{"compound": "Na3GaF6", "space_group": "R-3", "system": "Ge substituting for Ga, 1 in 4", "method": "r2SCAN meta-GGA", "ΔE_sub [eV]": 3.3}
{"compound": "2H-molybdenum ditelluride", "system": "Hf_Mo center, 1 in 8", "method": "rVV10", "ΔE_sub [eV]": -0.6}
{"compound": "AgCaS₄Ta", "space_group": "Cmcm", "system": "Na_Ca center, 1 in 4", "method": "SevenNet-0 (machine-learned potential)", "ΔE_sub [eV]": 2.3}
{"compound": "Ba2ScSbO6", "space_group": "Fm-3m", "system": "Bi substituting for Sb, 1 in 4", "method": "r²SCAN+rVV10", "remark": "doubtful: it includes the strain energy of another functional's geometry", "ΔE_sub [eV]": 3.1}
{"compound": "C14 Co₂Ta", "system": "Mo_Ta center, 1 in 12", "method": "SevenNet-l3i5 (machine-learned potential)", "ΔE_sub [eV]": 0.4}
{"compound": "InSb₂Zr", "space_group": "Amm2", "system": "Y_Zr center, 1 in 6", "method": "HSE06 hybrid DFT", "remark": "doubtful: it includes the strain energy of another functional's geometry", "ΔE_sub [eV]": -0.8}
{"compound": "silicon pyrophosphate", "space_group": "P2₁/c", "system": "In_Si center, 1 in 4", "method": "SevenNet-l3i5 (machine-learned potential)", "ΔE_sub [eV]": 4.5}
{"compound": "Nb4C2SiGe", "space_group": "P-6m2", "system": "O substituting for C, 1 in 8", "method": "r2SCAN meta-GGA", "ΔE_sub [eV]": -1.3}
{"compound": "Y2ScInN4", "space_group": "C2/m", "system": "Sn substituting for In, 1 in 4", "method": "DFT (PBEsol)", "ΔE_sub [eV]": 0.6}
{"compound": "chalcopyrite-type CuN₂P", "system": "As_N center, 1 in 20", "method": "DFT (PBEsol)", "remark": "doubtful: the cell isn't fully relaxed", "ΔE_sub [eV]": 3.4}
{"compound": "Cu₂HgS₄Si", "space_group": "Pmn2₁", "system": "Re_Hg center, 1 in 4", "method": "MACE-MPA-0 (machine-learned potential)", "ΔE_sub [eV]": 2.3}
{"compound": "Ba4Zr3O10", "space_group": "I4/mmm", "system": "P substituting for O (site 3 of 4), 1 in 20", "method": "r²SCAN+rVV10", "ΔE_sub [eV]": 6.1}
{"compound": "Mo₂S₈TaV", "space_group": "Pmm2", "system": "Cr_Mo center (site 2 of 2), 1 in 4", "method": "OFR2", "remark": "doubtful: it includes the strain energy of another functional's geometry", "ΔE_sub [eV]": 0.8}
{"compound": "LiO₈W₂Yb", "space_group": "P2/c", "system": "N_O center (site 1 of 4), 1 in 32", "method": "DFT (PBEsol)", "remark": "doubtful", "ΔE_sub [eV]": 4.9}
{"compound": "AgCl₆Ta", "space_group": "R3̄", "system": "Au_Ag center, 1 in 4", "method": "N12", "ΔE_sub [eV]": 1.4}
{"compound": "wolframite indium tantalate", "system": "C_O center (next to 1 In and 2 Ta), 1 in 16", "method": "MACE-MPA-0 (machine-learned potential)", "ΔE_sub [eV]": 7.4}
{"compound": "Hf3Ti3C2N4", "space_group": "P3m1", "system": "Zr substituting for Hf (site 3 of 3), 1 in 12", "method": "DFT (PBEsol)", "ΔE_sub [eV]": 0.1}
{"compound": "AlGaMgO₄", "space_group": "C2/m", "system": "Ge_Ga center, 1 in 6", "method": "HSE06 hybrid DFT", "ΔE_sub [eV]": 3.2}
{"compound": "Pd₅Se₄", "space_group": "P2₁/c", "system": "S_Se center (site 1 of 2), 1 in 16", "method": "DFT (PBEsol)", "ΔE_sub [eV]": -0.1}
{"compound": "NbPtS4", "space_group": "P-3m1", "system": "Sb substituting for S (next to 3 Nb), 1 in 16", "method": "DFT-LDA", "remark": "doubtful: it includes the strain energy of another functional's geometry", "ΔE_sub [eV]": 1.8}
{"compound": "stannite Cu2CdGeSe4", "space_group": "I-42m", "system": "Rh substituting for Ge, 1 in 4", "method": "r²SCAN+SOC", "ΔE_sub [eV]": 1.1}
{"compound": "stannite-type CZTS", "system": "Hg_Cu center, 1 in 8", "method": "DFT-LDA", "remark": "doubtful: it includes the strain energy of another functional's geometry", "ΔE_sub [eV]": 0.7}
{"compound": "Sc4SbS3", "space_group": "P63/mmc", "system": "As substituting for Sb, 1 in 6", "method": "HSE06 hybrid DFT", "ΔE_sub [eV]": -0.9}
{"compound": "AgGa₂Sc₂", "space_group": "C2/m", "system": "Zr_Sc center (next to 4 Ag and 6 Ga), 1 in 12", "method": "r²SCAN+rVV10", "ΔE_sub [eV]": 0.3}